- amorphous SiO2 with 4.1 OH/nm², reaction O-H* + Ru(tmm)(CO)3 → O-Ru(CO)3(tmm·H)* (Ru(tmm)(CO)3 = tricarbonyl(trimethylenemethane)ruthenium) at a full inhibitor layer of trimethoxy(phenyl)silane (bound by SiPh(OMe)3 + H* → SiC8H11O2* + CH4O; 2.1 per nm²), less one molecule per cell,, supercell area of 1.45 nm²: ωB97M-V//r2SCAN+rVV10 (remark: not checked against measurements; from a constrained structure, not a true saddle; one patch of a glass that a learned potential made; the reference layer relaxed to a lower form; the slab has a lower form) ETS relative to the separated reactants 0.91 eV, ETS − EIS, with the adsorbed state as initial state (IS) 1.74 eV, inhibitor-induced shift in transition-state energy (inhibited minus uninhibited surface, each at its best site) 0.78 eV
- gaseous P(O)H2, name: dihydridooxophosphorus: binary-encounter-Bethe (BEB) theory on Hartree-Fock orbitals with an ωB97M-V threshold (remark: not checked against measurements) electron-impact TICS at 70 eV 5.13 Å², electron-impact TICS at 100 eV 5.05 Å², electron-impact TICS at 200 eV 4.08 Å², electron-impact TICS at 500 eV 2.42 Å², electron-impact TICS at 1000 eV 1.47 Å²